Calculated properties

FrInBr$_3$ [P$\bar{3}$] / r2SCAN+rVV10 / formation enthalpy: -1.39 eV per atom
Ti$_6$VSn [Amm2] / r²SCAN / distance between nearest titanium atoms: 2.75 Å / closest Ti–Sn contact distance: 2.84 Å / closest Ti–V contact distance: 2.84 Å
Sr$_4$Rh$_7$P$_6$ [Im$\bar{3}$m] / r²SCAN / mean Bader basin volume V$_{Bader}$ of Sr: 15.7 Å^3 / mean Bader basin volume V$_{Bader}$ of Rh: 18.2 Å^3 / mean Bader basin volume V$_{Bader}$ of P: 18.6 Å^3
AlZnCe₃S₇ [P6₃, No. 173] / r²SCAN / magnetic moment: 0.25 μB/atom